Computed values

barium lead hafnium oxide (BaPbHf2O6) (P4/mmm, tetragonal) by MACE-MPA-0 (machine-learned potential) (remark: without LO-TO splitting) -> ω_max(Γ) 737 cm⁻¹
Rh2Co3Cu3Al8 (Pmm2), +2.25% shear strain between [100] and [010] by PBEsol -> net spin moment 0.04 Bohr magnetons per atom